{"compound": "diamond cubic Si", "space_group": "Fd-3m, no. 227", "system": "interstitial cadmium atom (Cd_i), charge +1, spin 1/2, about Td symmetry, nucleus: Cd with 10 Si at 2.53 to 2.80 Å, part of the defect and with the most spin", "method": "HSE06", "remark": "this charge is never the stable one; probably depends on the cell's size; the isotropic part lacks core polarization", "isotropic hyperfine parameter a(¹¹¹Cd) [MHz]": -3663, "axial hyperfine parameter b of ¹¹¹Cd (defined by A∥ = a + 2b) [MHz]": 0.00}